Computed values

| formula | space group | system | theory | remark | result |
|---|---|---|---|---|---|
| Li2ThTl2S4 | C2/m | neutral Li-on-Th antisite, 36-atom cell, from the pure elements | PBEsol | doubtful | formation energy E_f 6.86 eV |
| VMoRu(100) | P4/nmm | thickness t = 12.1 Å | PBEsol | - | mean density of states in a window of roughly ±0.2 eV centred on E_F 0.935 states/eV per atom |
| Ag4Cu | - | (0001) thin film, roughly 11 Å in thickness, corresponding to a {111} face of the cubic parent | PBEsol | - | mean density of states in a window of roughly ±0.2 eV centred on E_F 0.280 states/eV per atom |
| BaSrLa2Al4O12 | I4/mmm | - | r2SCAN | - | crystal density 5.974 g/cm3; average distance from each atom to its closest neighbor 2.059 Å; lattice constant a 5.411 Å; length of lattice vector c 15.24 Å; average distance from Ba to its 12 nearest neighbors 2.754 Å; average distance from Sr to its 12 nearest neighbors 2.736 Å |
| Y4AsSe3 | Pm-3m | chlorine dopant on a selenium site (ClSe), 1 out of 12 | PET-MAD-S 1.6 (machine-learned potential) | - | substitutional energy 1.15 eV |
| LaFe2Si | R3m | - | PBEsol | - | polycrystalline longitudinal sound velocity 5.195 km/s; transverse wave speed c_T in a polycrystalline solid 2.810 km/s; Θ_D (elastic) 360.6 K |
| Hf3VCo4Si4 | Pm | - | SevenNet-0 (machine-learned potential) | - | VRH shear modulus G 54.84 GPa; E_Hill 150.4 GPa; largest normal-mode wavenumber at the simulation cell's Brillouin-zone center 408.2 cm⁻¹; mixing energy relative to HfCoSi and VCoSi in the Pnma structure 3.282 meV/atom; ν_H 0.372; polycrystalline longitudinal sound velocity 5.366 km/s |
| ordered Mg0.75Cd0.25O | Pmn2_1 | mercury dopant on a cadmium site (HgCd), 1 out of 4 | r2SCAN | - | lattice constant a 6.705 Å; length of lattice vector b 5.799 Å; length of lattice vector c 5.296 Å; average bond length at the dopant site (4 nearest neighbors) 2.265 Å; atomic volume change ΔΩ/Ω_0 0.519 % |
| Cs2TiP2 | Ibam | neutral hydrogen at an interstitial site (H_i), 30-atom simulation cell | LDA | - | total spin magnetic moment of the cell 1 μB; largest single-site spin moment (m_max) 0.531 μB |
| RhNbO4 | P2/c | (001) surface, 5.1 Å film | vdW-DF-cx | - | conduction band minimum below the vacuum level 5.33 eV |
| Sr3MgC8 | Cm | - | BEEF-vdW | doubtful: it includes the strain energy of another functional's geometry | formation energy -0.06 eV/atom |
| Zr2CrIr2CuAl2 | P-4m2 | neutral antisite chromium on the copper sublattice (CrCu), supercell size: 32 atoms, reference: pure elements | r2SCAN | - | formation energy E_f 0.27 eV |
| NaInGe | F-43m | mercury dopant on a sodium site (HgNa), 1 out of 8 | LDA | doubtful: it includes the strain energy of another functional's geometry | substitutional energy 1.20 eV |
| NbPd5Al | P4/mmm | - | PBEsol | - | mean density of states in a window of roughly ±0.4 eV centred on E_F 0.486 states/eV per atom |
| Nb5Te4 | I4/m | lead dopant on a niobium site (PbNb) (12-fold site), 1 out of 15 | PET-OMAD-S (machine-learned potential) | - | substitutional energy 2.45 eV |
| ScMnGe | P-62m | (10-10) surface, 5.6 Å film | HSE06 | doubtful | work function 3.32 eV |
| Ni4Au2Sn7 | - | (001) thin film, thickness t ≈ 8 Å (ordered-cell indices) | HSE06 | - | mean density of states in a window of roughly ±0.2 eV centred on E_F 0.488 states/eV per atom |
| PdGeS3 | - | 2D sheet | LDA | doubtful: this method may have relaxed the cell to another structure than the given one | ionization potential (IP) 6.40 eV |
| Pd8ON15 | P1 | distant dopant pair | LDA | - | theoretical energy of the lowest unoccupied state relative to the highest occupied state 0.000 eV |
| ordered Sn0.5Ge0.25Si0.25 | P2_1/m | - | HSE06 | - | formation energy 0.08 eV/atom |
| gamma-TeO2 | P212121 | (100) surface, 8.6 Å film | HISS | - | conduction band minimum below the vacuum level 3.57 eV |
| CaAuAgIn | F-43m | neutral Ca vacancy, 32-atom cell, from the pure elements | PET-OMat-S (machine-learned potential) | - | formation energy E_f 1.00 eV |
| ordered IrIn0.2Al0.8 | P4/mmm | - | HSE06 | - | theoretical band gap 0.00 eV |
| Mn5FeCo6(010) | Cmmm | thickness t = 6.0 Å | PBEsol | - | work function 4.82 eV |